* Al2WN3 in I4/mmm: r2SCAN shear modulus 104 GPa, elastic modulus 279 GPa
* GeSi4As4 in I-4: r2SCANh average volume per atom 22 A^3/atom
* CsCu2Br3 in Cmcm: r2SCAN+rVV10 formation energy -0.9 eV per atom
* ZnAl2SnAs4 in Pmn21: r2SCAN computed bandgap energy 1.1 eV
* Si13C14P in R3, compare: mixture: RPBE RPBE equilibrium volume 10.56 A^3/atom, energy of formation E_f at the RPBE level -0.106 eV per atom
* I-copper tungsten selenide: MPB, on r2SCAN+rVV10 with the gap of HSE06 minimum center-to-center spacing of two waveguides at a wavelength of 1550 nm 1251 nm
* CsNdCuTe3 in P21/m: optB86b-vdW average volume per atom 36 A^3/atom
* LiCuBe6Al in I41md: linear response in r2SCAN electron-phonon mass enhancement parameter λ at the r2SCAN level 0.39